Within r2SCAN+rVV10 with PBEsol's Born charges and ε∞, anatase TiO2 with 1 P for Ti and 1 N for O in 8 formula units (lowest arrangement found, stress-free, space group P1, the ideal anatase cell's axes a ≤ b, single domain at 0 K and fixed strain) (remark: this method missed its lab check; the cell is polar, so this may be a frozen ferroelectric's response) is found to have a permittivity between fields of ±1 MV/cm (along b) of 62.5, a polarization induced by 1 MV/cm (along b, in the stiffer sense) of 3.89 μC/cm², an energy density stored at 1 MV/cm (along b, in the stiffer sense) of 1.84 J/cm³, a polarization induced by 1 MV/cm (along b, in the softer sense) of 7.00 μC/cm² and an energy density stored at 1 MV/cm (along b, in the softer sense) of 3.76 J/cm³.
A Ga atom (bonded to 4 O and 1 H; to 4 O without the defect; 1.81 Å from the defect) at interstitial H (charge -1; as H on metal; nearest metals Ga at 1.7 Å, Ga at 1.8 Å, Ga at 2.5 Å, In at 2.8 Å and Ga at 3.2 Å) in amorphous InGaZnO4 (cooled at 270 K/ps) was studied in HSE06 on r2SCAN geometries (remark: such values missed their lab check; a learned potential made the glass; usually not the lowest form at this charge; includes a lasting rearrangement of the glass), where its quadrupole coupling C_Q of ⁷¹Ga equals 17.0 MHz.
a supported Fe_4 cluster on bare m-HfO2(-111) (most stable structure located, not reacted with the substrate) was studied in rev-vdW-DF2 (remark: the same calculation in r2SCAN+rVV10 missed its lab check), where its energy per atom relative to the bulk metal equals 1.88 eV, its binding energy per atom against free atoms (positive if bound) equals 3.16 eV and its energy to split into adsorbed clusters of 2 and 2 atoms equals 2.24 eV.
the gas-phase adduct of RuCl2(CO)3 with SiH4 preceding the silylation step that forms Ru(SiH3)Cl(CO)3 and HCl (2S+1 = 1) was studied in PW6B95-D3(BJ)//ωB97X-D3(BJ) (remark: not checked against measurements), where its enthalpy at 298 K relative to the separated reactants equals -59.2 kJ/mol.
Within r2SCAN-D4//ωB97X-D3(BJ), the gas-phase dissociative electron attachment e⁻ + HfCl(OEt) → HfCl⁻ + OEt (remark: not checked against measurements; the spin-orbit correction may lower a closed shell slightly too much; a structure keeps a stray imaginary mode) is found to have a thermochemical threshold energy at 0 K of 4.67 eV.
Within PBEsol ΔSCF on r2SCAN+rVV10 geometries, a C atom (in C3H7Cl2Si; bonded to 2 H, C and Si) of reacted Si(nPr)Cl3 (split into C3H7Cl2Si (on Cu) and Cl (on Cu)) on bare (111)-oriented copper surface (adsorbed at an areal density of 1.14/nm²) (remark: its lab check passed, but had no case like this; other products may be lower) is found to have a core-level C 1s binding energy (from the Fermi level, calibrated to one measured line) of 283.91 eV.
Within rev-vdW-DF2, a single Al-for-Mo substitution 4.6 Å deep in the Si-terminated (10-11) slab of hexagonal MoSi2 (remark: this method missed its lab check on pure metals) is found to have a substitution energy (Al taken from solid Al, Mo returned to solid Mo) of 2.88 eV.
Within harmonic transition-state theory on optB88-vdW//rev-vdW-DF2, RuO(C6H6)* → RuO* + C6H6* on Ru(0001) (remark: the same calculation in rev-vdW-DF2 missed its lab check on barriers) is found to have a log10 of the forward rate constant in s⁻¹ (200 °C) of 10.1, a log10 of the forward rate constant in s⁻¹ (300 °C) of 10.6, a log10 of the forward rate constant in s⁻¹ (400 °C) of 10.9 and a log10 of the backward rate constant in s⁻¹ (300 °C, per site at unit coverages) of 5.8.
Within optB88-vdW//rev-vdW-DF2, CH3C(CH3)NC(CH3)N adsorbed on Co/Si-terminated CoSi(100) (remark: the same calculation in rev-vdW-DF2 missed its lab check) is found to have a formation energy (against CH4(g), NH3(g) and H2(g)) of 4.05 eV.
Within HSE06 ΔSCF on r2SCAN+rVV10 geometries, a Si atom (in SiH2; bonded to 2 H, and to O and Si of the surface) of reacted SiH2 (turned into H3OSi (with OH from the slab, on Si)) on α-cristobalite SiO2(101) slab with single (Q3) silanols at a coverage of 4.9 nm⁻² (adsorbed at an areal density of 0.61/nm²) (remark: not checked against measurements; other products may be lower) is found to have a core-level Si 2p3/2 binding-energy shift (relative to Si bonded to 2 H in gaseous SiH2) of -1.46 eV.
the step in which adsorbed WOCl4 and adsorbed Al react to give adsorbed WOCl3 and adsorbed AlCl on W(110) was studied in RPBE//rev-vdW-DF2 (remark: the barrier may be too low, as DFT didn't follow the whole path), where its activation barrier from the separately adsorbed reactants equals 0.41 eV.
a two-atom system of uncharged Cr and Ni in free space (lowest-energy spin-unrestricted solution found) was studied in scalar-relativistic MP2 (remark: unlike r2SCAN's), where its net number of unpaired spins (1 Å apart) equals 4, its net number of unpaired spins (1.2 Å apart) equals 2, its net number of unpaired spins (1.4 Å apart) equals 2 and its net number of unpaired spins (2 Å apart) equals 6.
Within LC-ωPBE-D3(BJ)/SMD//B3LYP-D4 with no outer waters, the aqueous conversion of [BOF(OH)2]²⁻ (tetrahedral, singlet) to [BO2F]²⁻ (trigonal planar, singlet) (stoichiometry completed with H₂O(l)) (remark: not checked against measurements) is found to have a standard Gibbs energy change at 25 °C of 2.1 kJ/mol.
An N atom (in C2H6N; bonded to 2 C, and to 2 Rh of the surface) of the adsorbed product of the step Hf(NMe2)4 → Hf(NMe2)3* + NMe2* on bare Rh(111) (coverage 1.01 per nm²) was studied in r2SCAN on r2SCAN+rVV10 geometries (remark: the product may have lower forms), where its Bader charge of N (ground state) equals -1.02 e, its Bader charge of N (with the core hole, counting its charge) equals -1.10 e and its adsorbate's gain of Bader electrons with the core hole (which overstates the charge transfer) equals 0.78.
Within DD-PBE0 on HSE06 geometries, substitutional lanthanum on the zirconium site in monoclinic ZrO2 (space group P21/c, #14) (charge +1, spin 1, about C1 symmetry, nucleus: La with 7 O at 2.32 to 2.42 Å, part of the defect, 2.35 Å from the atom with the most spin) (remark: a lower, rearranged state exists; the isotropic part lacks core polarization) is found to have an isotropic ¹³⁹La hyperfine coupling a of 87.0 MHz and an axial ¹³⁹La hyperfine coupling b (A∥ = a + 2b) of -16.2 MHz.
Within transition-state theory on r2SCAN+rVV10, the reaction Hf(NMe2)4 → C8H23HfN4* + H* (by C-H scission; Hf(NMe2)4 = tetrakis(dimethylamido)hafnium) at a full inhibitor layer of aniline (bound by aniline → C6H6N* + ½ H2; 4.3 per nm²) on clean NiAl(110) (surface cell area 0.92 nm², p = 10 Pa) (remark: not checked against measurements; a higher saddle may lie on the way; an unconfirmed saddle; the inhibitors move aside, over an unknown barrier; with estimated vibrations) is found to have a log10 of the net rate per site in s⁻¹, ignoring competing reactions (150 °C) of -33.5, a log10 of the net rate per site in s⁻¹, ignoring competing reactions (250 °C) of -28.4 and a log10 of the net rate per site in s⁻¹, ignoring competing reactions (350 °C) of -24.9.
Within RPBE//PBE0-D3(BJ), the gas-phase reaction SiI3N(CH3)2 → CH3NCH2 + SiHI3 (remark: not checked against measurements) is found to have a reaction enthalpy at 298 K of 107.1 kJ/mol.
Within r2SCAN + Boltzmann transport with a constant relaxation time, hexagonal indium niobium sulfide InNbS2 (space group P-6m2, #187) (r²SCAN geometry) (remark: this method missed its lab check on Hall coefficients for a constant mean free path) is found to have an ordinary weak-field Hall coefficient at 295 K (negative if electron-like) (field along a) of 1.79 ×10⁻¹⁰ m³/C, an ordinary weak-field Hall coefficient at 295 K (negative if electron-like) (field along c) of 0.431 ×10⁻¹⁰ m³/C and an ordinary weak-field Hall coefficient at 295 K (negative if electron-like) (averaged over directions) of 1.34 ×10⁻¹⁰ m³/C.
CH3CCH on Si-terminated C54-TiSi2(111) was studied in optB88-vdW//rev-vdW-DF2 (remark: the same calculation in rev-vdW-DF2 missed its lab check on binding energies), where its harmonic free energy of adsorption at 10 Pa (200 °C) equals -0.99 eV, its harmonic free energy of adsorption at 10 Pa (300 °C) equals -0.72 eV and its harmonic free energy of adsorption at 10 Pa (400 °C) equals -0.45 eV.
A substitutional magnesium atom in Si (charge -1, C3v but nearly Td symmetry) was studied in PBEsol at r2SCAN's lattice, where its mean distance from Mg to 3 Si neighbours (for the defect's Mg, 64-site cell, one k-point) equals 2.500 Å.
Within PBEsol, the [011]-oriented step edge on the aluminum-terminated (100) face of cubic intermetallic RuAl (space group Pm-3m, #221) (unreconstructed, one layer high, from the vicinal (2 -1 1) surface with terraces 4.2 Å wide, second lowest-energy edge termination in PBEsol at midway chemical potentials, whose least coordinated atom is Al with 4 neighbours, with 1 more Al atom per period than the crystal and its terraces would have) (remark: such dipoles came out smaller than the few measured ones) is found to have a step dipole moment per period (positive if it lowers the work function) of -0.500 D.
ScSi (space group Cmcm) (stoichiometric crystal) was studied in r2SCAN + transition-state theory with r2SCAN vibrations (remark: this method missed its lab check on diffusion in compounds; a lower path may exist), where its Arrhenius activation energy at 300 °C of the net-transport (not tracer) diffusivity of whole formula units (along c) equals 4.36 eV, its log10 of the net-transport (not tracer) diffusivity of whole formula units in cm²/s at 100 °C (along c) equals -59.0, its log10 of the net-transport (not tracer) diffusivity of whole formula units in cm²/s at 300 °C (along c) equals -38.4, its log10 of the net-transport (not tracer) diffusivity of whole formula units in cm²/s at 400 °C (along c) equals -32.7, its prefactor of the net-transport (not tracer) diffusivity of whole formula units (along c) equals 0.9 cm²/s and its activation volume of the net-transport (not tracer) diffusivity of whole formula units (along c) equals 1.23 atomic volumes.
the bond scission of adsorbed CH3C(C)CH2 that gives CH3C(C)CH* and H* on nickel (111) was studied in harmonic transition-state theory on RPBE//rev-vdW-DF2, where its log10 of the forward rate constant in s⁻¹ (200 °C) equals 8.4, its log10 of the forward rate constant in s⁻¹ (300 °C) equals 9.3, its log10 of the forward rate constant in s⁻¹ (400 °C) equals 9.9 and its log10 of the backward rate constant in s⁻¹ (300 °C, per site at unit coverages) equals 8.1.
Within r2SCAN, substitutional rhodium on the aluminum site in α-Al2O3 (global-minimum configuration found for each charge state) (remark: not checked against measurements) is found to have a transition level above valence band (+1/0) of 1.10 eV, a pressure coefficient of the transition level's height above the valence band (+1/0) of 0 meV/GPa and a pressure coefficient of the transition level's depth below the conduction band (+1/0) of 50 meV/GPa.
Within PBEsol, randomly placed Al vacancies in RhAl (space group Pm-3m) (11.8 per 100 lattice sites, or 24% of the Al sites) is found to have a density of 8.31 g/cm³ and a volume change from the perfect crystal with as many sites (uncertain by 0.5 points or more) of -5.9 %.
Within HSE06 on r2SCAN geometries, an In atom (bonded to 6 O at 2.06 to 2.44 Å) in amorphous In-Ga-Zn-O (In:Ga:Zn = 4:1:1) (melt-quench model no. 1, without defects) (remark: such values missed their lab check, which had only other elements; a learned potential made the glass) is found to have a quadrupole coupling C_Q of ¹¹⁵In of -258 MHz.
Within CCSD(T)//ωB97X-D3(BJ), the gas-phase dissociation CNMe → CH2NC + H (parent molecule: methyl isocyanide) (remark: not checked against measurements) is found to have a bond dissociation energy at 0 K of 4.07 eV.
Within CCSD(T)//ωB97X-D3(BJ), the gas-phase ion-pair formation e⁻ + ZrH4 → ZrH3⁺ + H⁻ + e⁻ (remark: not checked against measurements) is found to have a thermochemical threshold energy at 0 K of 9.78 eV.
the gas-phase ion-pair formation e⁻ + Se(OEt) → Se⁻ + OEt⁺ (rearranged) + e⁻ was studied in PBE0-D3(BJ)//ωB97X-D3(BJ) (remark: not checked against measurements), where its thermochemical threshold energy at 0 K equals 6.72 eV.
Within CCSD(T)//ωB97X-D3(BJ), gaseous SnOF (name: fluorooxotin) (remark: not checked against measurements) is found to have a vertical ionization energy of 10.67 eV, a vertical electron affinity of 2.94 eV, an adiabatic electron affinity of 3.21 eV and an anion vertical detachment energy of 3.47 eV.
tetragonal P42/nmc HfO2 with La and Nb substituting 3.12% and 3.12% of the cations, respectively (fully relaxed Hf30LaNbO64 supercell, one special quasi-random structure) was studied in LDA (remark: not checked against measurements; the tetragonal cell is distorted, and is tetragonal only on average), where its mean optical permittivity equals 5.19.
A boron interstitial in α-CaF2 was studied in DD-RSH-CAM, where its distance from the B atom to its nearest neighbour, F (charge +3) equals 1.36 Å, its distance from the B atom to its nearest neighbour, F (charge +1) equals 1.40 Å, its distance from the B atom to its nearest neighbour, F (charge 0) equals 1.42 Å, its distance from the B atom to its nearest neighbour, F (charge -1) equals 1.45 Å and its distance from the B atom to its nearest neighbour, Ca (charge -3) equals 2.33 Å.